{"compound": "AlNb2Mo", "space_group": "Immm, #71", "method": "r2SCAN meta-GGA", "transverse speed of sound in a polycrystal [km/s]": 2.956, "elastic Debye temperature [K]": 385.1}
{"compound": "NiAgSn6", "space_group": "R-3, #148", "method": "PET-OMat-S (machine-learned potential)", "bulk modulus [GPa]": 52}
{"compound": "WCoSi", "space_group": "F-43m, #216", "method": "r²SCAN+rVV10", "volume [Å³/atom]": 13.9}
{"compound": "Hf2VS6", "space_group": "R-3, #148", "system": "under an applied pressure of 1 GPa", "method": "AM05+SOC", "largest spin moment on one atom [μB]": 1.017, "largest orbital moment on one atom, in size [μB]": 0.012}